formula & symmetry & case & functional & remark & result \\
\hline
alpha-quartz SiO$_2$ & - & substitutional tin on the silicon site (SnSi), net spin 0 μB at charge 0 and 1 μB at charge -1 & r2SCAN & the same atoms are lower as another defect; such values missed their lab check & relaxation energy (charge 0, from the geometry of charge -1) 1.98 eV; relaxation energy (charge -1, from the geometry of charge 0) 1.45 eV \\
baddeleyite-type HfO$_2$ & - & hafnium vacancy (VHf), net spin 0 μB at charge -2 and 1 μB at charge -3, in a metastable form at charge -2 & HSE06 & one charge is never the lowest (negative U); such values missed their lab check & relaxation energy (charge -3, from the geometry of charge -2) 4.53 eV \\
4H-SiC & - & titanium interstitial (Ti$_{\mathrm{i}}$), net spin 2 μB at charge +2 and 3 μB at charge +1 & HISS & such values missed their lab check & relaxation energy (charge +2, from the geometry of charge +1) 0.36 eV; Huang Rhys factor (charge +2, from the geometry of charge +1) 4.9; effective phonon energy (charge +2, along the +2/+1 configuration coordinate) 66 meV; relaxation energy (charge +1, from the geometry of charge +2) 0.34 eV; Huang Rhys factor (charge +1, from the geometry of charge +2) 4.6; effective phonon energy (charge +1, along the +2/+1 configuration coordinate) 66 meV \\
beta-Si$_3$N$_4$ & No. 176 & substitutional vanadium on the silicon site, net spin 2 μB at charge -1 and 3 μB at charge -2 & HISS & such values missed their lab check & relaxation energy (charge -1, from the geometry of charge -2) 0.84 eV; Huang Rhys factor (charge -1, from the geometry of charge -2) 11; effective phonon energy (charge -1, along the -1/-2 configuration coordinate) 67 meV; relaxation energy (charge -2, from the geometry of charge -1) 0.79 eV; Huang Rhys factor (charge -2, from the geometry of charge -1) 11; effective phonon energy (charge -2, along the -1/-2 configuration coordinate) 61 meV \\
diamond cubic Si & Fd-3m & Sb on Si's site next to interstitial N, net spin 1 μB at charge +1 and 0 μB at charge 0 & r2SCAN & such values missed their lab check & relaxation energy (charge +1, from the geometry of charge 0) 0.30 eV; Huang Rhys factor (charge +1, from the geometry of charge 0) 27; effective phonon energy (charge +1, along the +1/0 configuration coordinate) 11 meV; relaxation energy (charge 0, from the geometry of charge +1) 0.42 eV; Huang Rhys factor (charge 0, from the geometry of charge +1) 19; effective phonon energy (charge 0, along the +1/0 configuration coordinate) 22 meV \\
GaN & - & substitutional cobalt on the gallium site (CoGa), net spin 4 μB at charge 0 and 3 μB at charge -1 & HISS & such values missed their lab check & relaxation energy (charge 0, from the geometry of charge -1) 0.58 eV; Huang Rhys factor (charge 0, from the geometry of charge -1) 8.0; effective phonon energy (charge 0, along the 0/-1 configuration coordinate) 67 meV; relaxation energy (charge -1, from the geometry of charge 0) 0.58 eV; Huang Rhys factor (charge -1, from the geometry of charge 0) 8.3; effective phonon energy (charge -1, along the 0/-1 configuration coordinate) 65 meV \\